PBEsol predicts that germanium atoms randomly occupying tungsten lattice sites in W (space group Im-3m) (c = 12.0/100 per lattice site) has an atomic RMSD from ideal lattice sites of 0.04 Å and a largest eigenvalue of the strain tensor relative to the volume-matched perfect crystal, in any cell, accurate to within 2 points of 0.2 %.